According to r2SCAN+rVV10, GaCl3 adsorbed on a full inhibitor layer of aniline (bound by aniline → C6H6N* + ½ H2; 4.5 per nm²), less one molecule per cell, on pristine TiN(100) (1.78 nm² cell) has a closest Cl···Ti contact, Cl of the molecule to Ti of the surface of 2.63 Å, a nearest-neighbor distance from the molecule's Ga to inhibitor C of 2.08 Å, a h(Ga) of the precursor above the uppermost heavy atom of the unperturbed layer of -1.8 Å and a net molecular charge in the adsorbed state (Bader partitioning) of -0.31 e.